KMgBiCl6 [P312], at 3 GPa by r2SCAN -> calculated E_g^dir 4.431 eV
Au6Ge5 [C2/m] by HSE06 (remark: doubtful: it includes the strain energy of another functional's geometry) -> formation enthalpy 0.1 eV atom⁻¹
VSnNbS6 [Cm] by vdW-DF-cx -> DOS within ~0.2 eV of E_F 0.462 states/eV per atom, near-E_F spin polarization 39.51 %, maximum site-projected spin moment 1.318 μ_B
Zr4Se5S3 [Pm] by r2SCAN+rVV10 -> atomic volume 25 Å³ per atom